First-principles data

## ZrTiN₂ (space group R3̄m), B incorporated on the N sublattice (BN) (next to 3 Ti and 3 Zr), 1 of 16 replaced
PBEsol+U results
DOS within ~0.4 eV of E_F: 0.359 states/eV per atom

## BaAlSi (space group P6̄m2), La incorporated on the Ba sublattice (LaBa), 1 of 8 replaced
LDA results
DOS within ~0.4 eV of E_F: 0.486 states/eV per atom

## Pt₈In₂As (space group P4/mmm)
PBEsol results
DOS within ~0.4 eV of E_F: 0.462 states/eV per atom

## SrPd₂Ge₂ (space group I4/mmm), As incorporated on the Ge sublattice (AsGe), 25% As doping
PBEsol results
DOS within ~0.4 eV of E_F: 0.532 states/eV per atom

## Sn₃ZnO₄ (space group Cmmm)
r²SCAN+rVV10 results
DOS within ~0.4 eV of E_F: 0.213 states/eV per atom

## Nb₂W₂S₅Se₃ (space group P3m1)
LDA results
remark: doubtful
DOS within ~0.4 eV of E_F: 0.371 states/eV per atom

## PtNiGeSi (space group Pm)
PBE results
DOS within ~0.4 eV of E_F: 0.338 states/eV per atom

## 3R-calcium disilicide, Ge incorporated on the Si sublattice (GeSi), doped at 1 in 32, biaxially strained by -1.2% in the (0001) plane
PBE results
remark: doubtful
DOS within ~0.4 eV of E_F: 0.211 states/eV per atom

## Mo3Re (space group Pm-3n)
RPBE results
DOS within ~0.4 eV of E_F: 0.831 states/eV per atom

## ZrPtS2Se2 (space group P-3m1), Sb substituting for Se (next to 3 Zr), 1 in 16
r2SCAN results
DOS within ~0.4 eV of E_F: 0.137 states/eV per atom

## TaMoN₂ (space group P6̄m2), neutral Ta on the Mo site (TaMo), 36-atom supercell
LDA results
DOS within ~0.4 eV of E_F: 0.396 states/eV per atom

## Ni4GeSi3 (space group R3), Fe substituting for Ni (next to 1 Ge, 6 Ni and 6 Si), 1 in 16
PBE results
remark: doubtful: the average over energy may be far from the value at the Fermi level itself, and can even change the other way
DOS within ~0.4 eV of E_F: 0.416 states/eV per atom